formula	symmetry	case	method	remark	result
wurtzite aluminium nitride	-	germanium-germanium pair (GeAl–GeAl), in its lowest form at each charge	HSE06	not checked against measurements	defect relaxation volume for q = 0 8.9 Å³; strain derivative of the formation energy in charge state 0 under tensile biaxial strain in the (001) plane -28 meV/%; strain derivative of the defect formation energy for uniaxial stress along [100] (tensile strain positive), charge state 0, minimum over defect orientations -14 meV/%; strain derivative of the defect formation energy for uniaxial stress along [100] (tensile strain positive), charge state 0, maximum over defect orientations -2 meV/%
zinc-blende gallium(III) antimonide	-	antimony–gallium divacancy (VSb–VGa), in its lowest form at each charge	r2SCAN	not checked against measurements	defect relaxation volume for q = 0 -0.5 Å³; strain derivative of the formation energy in charge state 0 under tensile biaxial strain in the (001) plane 2 meV/%; strain derivative of the defect formation energy for uniaxial stress along [110] (tensile strain positive), charge state 0, minimum over defect orientations -12 meV/%; strain derivative of the defect formation energy for uniaxial stress along [110] (tensile strain positive), charge state 0, maximum over defect orientations 14 meV/%
bixbyite In2O3	Ia-3	Ga on In's site next to a vacancy of In, in its lowest form at each charge	HSE06	not checked against measurements	relaxation volume for q = -1, EF at the VBM -7.7 Å³; relaxation volume of the defect with charge -1, electron chemical potential at the CBM -13.6 Å³; min. slope of formation energy vs. (001) biaxial tensile strain across orientational variants of the defect, q = -1, EF = VBM 32 meV/%; largest (most positive) strain derivative of the formation energy among defect orientations, (001) biaxial tension, charge state -1, Fermi level at the valence band maximum 172 meV/%; dE_f/dε for uniaxial stress ∥ [110] (ε > 0 in tension, q = -1, EF = E_VBM, min. over orientations) 1 meV/%; upper limit over orientations of the formation energy vs. tensile strain slope, uniaxial stress along [110], charge -1, Fermi energy at the valence band edge 108 meV/%
tetragonal hafnium(IV) silicate	I4_1/amd	titanium-nitrogen pair (TiHf–NO), in its lowest form at each charge	HSE06	not checked against measurements	relaxation volume for q = -1, EF at the VBM -2.4 Å³; relaxation volume of the defect with charge -1, electron chemical potential at the CBM -6.3 Å³; strain derivative of the defect formation energy, dE_f/dε, for biaxial tension in the (001) plane, q = -1, EF at the VBM 92 meV/%; dE_f/dε for uniaxial stress ∥ [100] (ε > 0 in tension, q = -1, EF = E_VBM, min. over orientations) 37 meV/%; upper limit over orientations of the formation energy vs. tensile strain slope, uniaxial stress along [100], charge -1, Fermi energy at the valence band edge 51 meV/%
m-hafnium(IV) oxide	-	copper-zirconium pair (Cu_i–Zr_Hf), in its lowest form at each charge	r2SCAN	not checked against measurements	relaxation volume for q = +2, EF at the VBM 7.6 Å³; relaxation volume of the defect with charge +2, electron chemical potential at the CBM 9.3 Å³
cubic zinc monosulfide	-	vacancy-nitrogen pair (VS–NS), in the lowest form on its migration path	r2SCAN	not checked against measurements	relaxation volume for q = +1, EF at the VBM -1.7 Å³; relaxation volume of the defect with charge +1, electron chemical potential at the CBM 7.6 Å³
quartz-type germanium(IV) oxide	-	nitrogen-hafnium pair (NO–HfGe), in its lowest form at each charge	r2SCAN	not checked against measurements	relaxation volume for q = +1, EF at the VBM 11.0 Å³; relaxation volume of the defect with charge +1, electron chemical potential at the CBM 17.7 Å³
monoclinic ZrO2	P21/c	Cl on O's site next to Sc on Zr's site, in its lowest form at each charge	HSE06	not checked against measurements	relaxation volume for q = -1, EF at the VBM 7.2 Å³; relaxation volume of the defect with charge -1, electron chemical potential at the CBM 7.8 Å³
zinc-blende SiGe	F-43m	Tc on Si's site, an ordered alloy, in its lowest form at each charge	HSE06	not checked against measurements	relaxation volume for q = +1, EF at the VBM 4.6 Å³; relaxation volume of the defect with charge +1, electron chemical potential at the CBM 1.8 Å³; strain derivative of the defect formation energy, dE_f/dε, for biaxial tension in the (001) plane, q = +1, EF at the VBM -31 meV/%; ∂E_form/∂ε for [110] uniaxial loading with free lateral relaxation, tensile strain positive, charge +1, Fermi energy at the VBM -15 meV/%
alpha-Al2O3	R-3c	Ge on Al's site next to a vacancy of Al, in its lowest form at each charge	r2SCAN	not checked against measurements	relaxation volume for q = -1, EF at the VBM 3.7 Å³; relaxation volume of the defect with charge -1, electron chemical potential at the CBM -4.3 Å³
wurtzite gallium mononitride	P6_3mc	manganese-magnesium pair (MnGa–MgGa), in its lowest form at each charge	DD-r2SCAN	not checked against measurements	relaxation volume for q = -1, EF at the VBM 4.7 Å³; relaxation volume of the defect with charge -1, electron chemical potential at the CBM -1.4 Å³; strain derivative of the defect formation energy, dE_f/dε, for biaxial tension in the (001) plane, q = -1, EF at the VBM -124 meV/%; dE_f/dε for uniaxial stress ∥ [100] (ε > 0 in tension, q = -1, EF = E_VBM, min. over orientations) -55 meV/%; upper limit over orientations of the formation energy vs. tensile strain slope, uniaxial stress along [100], charge -1, Fermi energy at the valence band edge -35 meV/%
Si2N2O	Cmc21	Bi on Si's site, in its lowest form at each charge	HSE06	not checked against measurements	defect relaxation volume for q = 0 13.7 Å³